DFT results

| crystal | space group | method | result |
|---|---|---|---|
| BaPb(CO3)2 | Pm | r2SCAN+rVV10 | density 5.67 g/cm³; energy above competing phases 19 meV/atom; cohesive energy 5.78 eV/atom |
| monoclinic yttrium nickelate | - | r2SCAN+U | density 6.13 g/cm³; energy above competing phases -20 meV/atom |
| Sr2B2O5 | P21 | PBE | density 3.61 g/cm³; energy above competing phases 8 meV/atom; cohesive energy 6.29 eV/atom |
| K₄PtO₄ | C2/m, #12 | r²SCAN | density 4.10 g/cm³; energy above competing phases -43 meV/atom; cohesive energy 3.55 eV/atom |